{"formula": "L12 PdCu3", "case": "(111)-plane biaxial strain: +2%", "xc": "PET-OMAD-S (machine-learned potential)", "lowest zone-center optical phonon frequency (negative if imaginary) [cm-1]": 126.6}
{"formula": "monoclinic ordered Ta0.25Nb0.75As0.25P0.75", "sg": "Cm", "case": "(001)-plane biaxial strain: +1%", "xc": "DFT (PBEsol)", "largest Ta–ligand distance in the first coordination shell [angstrom]": 2.603, "strain perpendicular to the (001) plane [%]": -0.818}
{"formula": "Ba3Al2In2", "sg": "Immm", "xc": "r2SCAN meta-GGA", "electronic DOS in a window of about ±0.2 eV centered on the Fermi energy [states/eV per atom]": 0.945}
{"formula": "InGe2SbS5", "case": "2D sheet", "xc": "r2SCAN meta-GGA", "remark": "doubtful", "ionization potential (IP) [eV]": 5.43}